{"formula": "ScTiP", "sg": "Pnma", "xc": "r2SCAN meta-GGA", "mean Sc Bader volume [Å3]": 11.5, "mean Ti Bader volume [Å3]": 13.9, "mean P Bader volume [Å3]": 24.5}
{"formula": "ZrAu", "sg": "P4/nmm", "xc": "r2SCAN meta-GGA", "mean Zr Bader volume [Å3]": 16.6, "mean Au Bader volume [Å3]": 22.7}
{"formula": "CsRb2Bi", "sg": "Fm-3m, #225", "xc": "r²SCAN+rVV10", "mean Cs Bader volume [Å3]": 42.3, "mean Rb Bader volume [Å3]": 31.3, "mean Bi Bader volume [Å3]": 74.3}
{"formula": "Li4HfRuO6", "sg": "C2, #5", "xc": "r2SCAN meta-GGA", "mean Li Bader volume [Å3]": 3.0, "mean Hf Bader volume [Å3]": 9.7, "mean Ru Bader volume [Å3]": 10.7, "mean O Bader volume [Å3]": 13.6}
{"formula": "ZrPd5Sb", "sg": "P4/mmm, #123", "xc": "r2SCAN meta-GGA", "mean Zr Bader volume [Å3]": 12.5, "mean Pd Bader volume [Å3]": 17.9, "mean Sb Bader volume [Å3]": 20.2}
{"formula": "V8CrAl2", "sg": "C2/m, #12", "xc": "r2SCAN meta-GGA", "mean V Bader volume [Å3]": 13.2, "mean Cr Bader volume [Å3]": 14.4, "mean Al Bader volume [Å3]": 15.2}
{"formula": "Sr4MnTi3O12", "sg": "Im-3m, #229", "xc": "r²SCAN+U", "mean Sr Bader volume [Å3]": 15.3, "mean Mn Bader volume [Å3]": 6.6, "mean Ti Bader volume [Å3]": 6.6, "mean O Bader volume [Å3]": 12.2}
{"formula": "SrCuCmS3", "sg": "Cmcm, #63", "xc": "r2SCAN meta-GGA", "mean Sr Bader volume [Å3]": 19.0, "mean Cu Bader volume [Å3]": 13.4, "mean atomic basin volume of curium from Bader analysis [Å3]": 18.8, "mean S Bader volume [Å3]": 28.0}
{"formula": "Cs3TlNp3Se8", "sg": "R-3m", "xc": "r²SCAN+rVV10", "mean Cs Bader volume [Å3]": 39.0, "mean Tl Bader volume [Å3]": 25.6, "mean Np Bader volume [Å3]": 21.3, "mean Se Bader volume [Å3]": 37.5}
{"formula": "Ce6AmO12", "sg": "R-3, #148", "xc": "r²SCAN+U", "mean Ce Bader volume [Å3]": 17.0, "mean Am Bader volume [Å3]": 18.0, "mean O Bader volume [Å3]": 14.6}
{"formula": "BaZnIn3", "sg": "I-4m2, #119", "xc": "r2SCAN meta-GGA", "mean Ba Bader volume [Å3]": 29.3, "mean Zn Bader volume [Å3]": 23.0, "mean In Bader volume [Å3]": 29.3}
{"formula": "PtSiBi", "sg": "R-3m, #166", "xc": "r²SCAN+rVV10", "mean Pt Bader volume [Å3]": 24.5, "mean Si Bader volume [Å3]": 11.0, "mean Bi Bader volume [Å3]": 28.8}
{"formula": "Rb2GdYO4", "sg": "P-3m1, #164", "xc": "r2SCAN meta-GGA", "mean Rb Bader volume [Å3]": 23.2, "mean Gd Bader volume [Å3]": 14.9, "mean Y Bader volume [Å3]": 13.0, "mean O Bader volume [Å3]": 16.2}
{"formula": "Fe2CoNi5", "sg": "Pbam, #55", "xc": "r2SCAN meta-GGA", "mean Fe Bader volume [Å3]": 10.2, "mean Co Bader volume [Å3]": 10.9, "mean Ni Bader volume [Å3]": 11.1}
{"formula": "CsKCuBr4", "sg": "P21/m", "xc": "r²SCAN+U+rVV10", "mean Cs Bader volume [Å3]": 38.8, "mean K Bader volume [Å3]": 21.7, "mean Cu Bader volume [Å3]": 13.7, "mean Br Bader volume [Å3]": 39.4}
{"formula": "La2ScPd4Sn3", "sg": "P-4m2, #115", "xc": "r2SCAN meta-GGA", "mean La Bader volume [Å3]": 23.9, "mean Sc Bader volume [Å3]": 12.8, "mean Pd Bader volume [Å3]": 24.1, "mean Sn Bader volume [Å3]": 23.6}